{"compound": "Cu", "space_group": "#225", "system": "Sb solute", "method": "RPBE on r2SCAN geometries", "remark": "the same calculation in r2SCAN missed its lab check on differences between solutes", "equilibrium vacancy-mechanism diffusion activation energy Q, measured from its lowest-energy site [eV]": 1.36}
{"compound": "bare hexagonal La2O3(0001)", "system": "surface O atom (bonded to O and 4 La; 2.2 Å below the adsorbate-free surface's top heavy atom) beside reacted F2 (split into 2 × F (on La)), coverage 0.83 per nm²", "method": "r2SCAN on r2SCAN+rVV10 geometries", "remark": "other products may be lower", "ground-state q_Bader(O) [e]": -0.77}
{"compound": "gas-phase dissociative ionization e⁻ + GeH3(hmds) → GeH2(hmds)⁺ + H + 2 e⁻", "system": "hmds: bis(trimethylsilyl)amido", "method": "B2GP-PLYP-D3(BJ)//ωB97X-D3(BJ)", "remark": "not checked against measurements", "thermochemical onset at 0 K [eV]": 9.57}
{"compound": "beta-Ga2O3", "space_group": "#12", "system": "Be_{Ga}–Hf_{Ga} center, charge 0, on the Ga site with 6 O at 1.94 to 2.08 Å and the Ga site with 4 O at 1.84 to 1.87 Å, atom: Hf with 6 O at 1.97 to 2.25 Å, part of the defect", "method": "PBEsol ΔSCF on r2SCAN geometries", "remark": "such values missed their lab check, which had only other elements; the frozen core may make Hf's shifts 10 to 20% too large", "ΔE_B(Hf 4f) relative to Hf_Ga (q = +1) [eV]": -0.45}